Pt3Sb2 [P-3m1] | DFT-r2SCAN | free-carrier plasma energy without interband screening: 5.89 eV | smallest eigenvalue of the unscreened plasma frequency tensor: 5.32 eV | lowest plasmon excitation energy: 13.90 eV | −Re(ε)/Im(ε) at a wavelength of 633 nm: 0.48 | solar absorptance αs (opaque): 34 % | visible transmittance T_vis at a film thickness of 10 nm: 28 %